We ran HSE06 on a substitutional C impurity at the Ti site in cubic SrTiO3 and found that its C–O nearest-neighbour bond length for charge +4 is 1.27 angstrom, its C displacement from the ideal lattice site, charge state +4 is 1.06 angstrom, its C–O nearest-neighbour bond length for charge 0 is 1.28 angstrom and its C displacement from the ideal lattice site, charge state 0 is 1.04 angstrom.
We ran DD-RSH-CAM on interstitial C in tetragonal ZrO2 and found that its C–O nearest-neighbour bond length for charge +4 is 1.35 angstrom, its C–O nearest-neighbour bond length for charge +2 is 1.27 angstrom and its C–O nearest-neighbour bond length for charge 0 is 1.42 angstrom.
We ran DD-RSH-CAM on a substitutional C impurity at the Zr site in ordered PbZr0.5Ti0.5O3 (R3m) (remark: this charge state isn't settled) and found that its C–O nearest-neighbour bond length for charge +2 is 1.26 angstrom, its C displacement from the ideal lattice site, charge state +2 is 1.01 angstrom, its C–O nearest-neighbour bond length for charge 0 is 1.27 angstrom, its C displacement from the ideal lattice site, charge state 0 is 0.92 angstrom, its C–O nearest-neighbour bond length for charge -2 is 1.26 angstrom and its C displacement from the ideal lattice site, charge state -2 is 0.53 angstrom.
When a substitutional C impurity at the Sc site in cubic Sc2O3 (on the 24d site with 6 O neighbours at a mean 2.12 Å) is calculated with r2SCAN, the C–O nearest-neighbour bond length for charge +1 is 1.29 angstrom, the C displacement from the ideal lattice site, charge state +1 is 1.04 angstrom, the C–O nearest-neighbour bond length for charge -1 is 1.34 angstrom and the C displacement from the ideal lattice site, charge state -1 is 0.83 angstrom.
When C on Si's site in α-quartz SiO2 (P3221) is calculated with DD-RSH-CAM, the C–O nearest-neighbour bond length for charge +2 is 1.23 angstrom, the C displacement from the ideal lattice site, charge state +2 is 0.78 angstrom, the C–O nearest-neighbour bond length for charge +1 is 1.25 angstrom, the C displacement from the ideal lattice site, charge state +1 is 0.69 angstrom, the C–O nearest-neighbour bond length for charge 0 is 1.37 angstrom and the C displacement from the ideal lattice site, charge state 0 is 0.07 angstrom.
We ran DD-RSH-CAM on a substitutional C impurity at the Ge site in hexagonal GeO2 (remark: this charge state isn't settled) and found that its C–O nearest-neighbour bond length for charge +4 is 1.14 angstrom, its C displacement from the ideal lattice site, charge state +4 is 1.34 angstrom, its C–O nearest-neighbour bond length for charge +3 is 1.25 angstrom, its C displacement from the ideal lattice site, charge state +3 is 0.69 angstrom, its C–O nearest-neighbour bond length for charge +2 is 1.24 angstrom and its C displacement from the ideal lattice site, charge state +2 is 0.81 angstrom.
We ran HSE06 on a substitutional C impurity at the O site in trigonal YOF and found that its C–O nearest-neighbour bond length for charge +6 is 1.26 angstrom, its C displacement from the ideal lattice site, charge state +6 is 1.94 angstrom, its C–O nearest-neighbour bond length for charge +4 is 1.30 angstrom, its C displacement from the ideal lattice site, charge state +4 is 1.09 angstrom, its C–O nearest-neighbour bond length for charge +2 is 1.34 angstrom and its C displacement from the ideal lattice site, charge state +2 is 0.30 angstrom.
When a substitutional C impurity at the Nb site in B-Nb2O5 is calculated with DD-RSH-CAM, the C–O nearest-neighbour bond length for charge +3 is 1.26 angstrom, the C displacement from the ideal lattice site, charge state +3 is 1.64 angstrom, the C–O nearest-neighbour bond length for charge -1 is 1.22 angstrom and the C displacement from the ideal lattice site, charge state -1 is 1.20 angstrom.
We ran r2SCAN on a substitutional C impurity at the Be site in wurtzite BeO and found that its C–O nearest-neighbour bond length for charge -3 is 1.38 angstrom, its C displacement from the ideal lattice site, charge state -3 is 1.79 angstrom, its C–O nearest-neighbour bond length for charge -4 is 1.46 angstrom and its C displacement from the ideal lattice site, charge state -4 is 1.75 angstrom.
We ran HSE06 on a substitutional C impurity at the Si site in HfSiO4 (I4_1/amd) (remark: this charge state isn't settled) and found that its C–O nearest-neighbour bond length for charge +2 is 1.25 angstrom, its C displacement from the ideal lattice site, charge state +2 is 0.52 angstrom, its C–O nearest-neighbour bond length for charge +1 is 1.28 angstrom, its C displacement from the ideal lattice site, charge state +1 is 0.58 angstrom, its C–O nearest-neighbour bond length for charge 0 is 1.41 angstrom and its C displacement from the ideal lattice site, charge state 0 is 0.00 angstrom.
We ran HSE06 on C on Zr's site in HfZrO4 (P21) (an ordered alloy) and found that its C–O nearest-neighbour bond length for charge +4 is 1.24 angstrom, its C displacement from the ideal lattice site, charge state +4 is 1.16 angstrom, its C–O nearest-neighbour bond length for charge +2 is 1.27 angstrom, its C displacement from the ideal lattice site, charge state +2 is 1.29 angstrom, its C–O nearest-neighbour bond length for charge 0 is 1.27 angstrom and its C displacement from the ideal lattice site, charge state 0 is 1.28 angstrom.
When interstitial C in trigonal LiNbO3 is calculated with DD-RSH-CAM (remark: this charge state isn't settled), the C–O nearest-neighbour bond length for charge +4 is 1.26 angstrom, the C–O nearest-neighbour bond length for charge +3 is 1.27 angstrom and the C–O nearest-neighbour bond length for charge 0 is 1.39 angstrom.